Computed values

GGA-PBEsol predicts that the (001) surface of Cu4ZrS4 [I-42m] (5.3 Å film) has a surface formation energy of 0.44 J/m².